With DFT (r2SCAN), we obtain for SnMo$_{3}$V$_{4}$ (P4/mmm) a real dielectric function ε$_{1}$(633 nm) of 3.3 and an imaginary part of the dielectric function at 633 nm of 29.

Calculations on VMg$_{2}$Ac$_{3}$O$_{9}$ (P$\bar{3}$m1) with DFT (r2SCAN) yield an electron occupation of the 6d subshell per actinium atom of 1.1, a barycentre of the filled part of the Ac 6d band referenced to the valence band edge E$_{v}$ of -2.84 eV, an electron occupation of the 5f subshell per actinium atom of 0.4, a barycentre of the filled part of the Ac 5f band referenced to the valence band edge E$_{v}$ of -2.40 eV, an electron occupation of the 3d subshell per vanadium atom of 2.8 and a barycentre of the filled part of the V 3d band referenced to the valence band edge E$_{v}$ of -4.40 eV.